Computed values

- As₂Te₀.₇₂₂Se₂.₂₇₈ in C2/m, substitutionally disordered alloy: r2SCAN+rVV10 V/N 25.6 Å^3/atom
- Ga1 La3 Se7 Zn1 in P6₃, N_Se defect, 2b site (1/3, 2/3, 0.21): r2SCAN+rVV10 with HSE06 band edges trap level Et − Ev (0/-1) 0.03 eV, trap depth Ec − Et (0/-1) 2.42 eV
- O2 Rb1 Y1 in R3̄m, Yᵢ defect, defect formation energy minimized over growth conditions: r2SCAN with HSE06 band edges (remark: further charges may be stable) E_form at the VBM (q = +3) -3.13 eV, E_form at the VBM (q = +2) 0.92 eV, E_form at the VBM (q = +1) 4.53 eV
- O24 Ti7 Zr5 in Pc, Tiᵢ defect, defect formation energy minimized over growth conditions: r2SCAN with HSE06 band edges (remark: further charges may be stable) energy of defect formation with the Fermi level at the gap centre -3.38 eV
- (1 0 3) B2 Pd13 surface in P1̄, top layer B2 Pd13, then B2 Pd13: DFT-r2SCAN surface formation energy 1.59 J/m^2
- aluminum vanadate (AlVO₄) in I4̄: DFT-r2SCAN V/N 20.4 Å^3/atom
- (1 0 0) rocksalt calcium oxide surface, top layer CaO, then CaO, from the bulk band edges: DFT-HSE06 valence band maximum below the vacuum level 5.01 eV
- ZnInAlO4 in Cmcm, O vacancy, site 8g at 0.24 0.51 0.25: r2SCAN with HSE06 band edges (remark: further charges may be stable) FWHM at room temperature of the luminescence from hole capture by a centre of charge 0 0.65 eV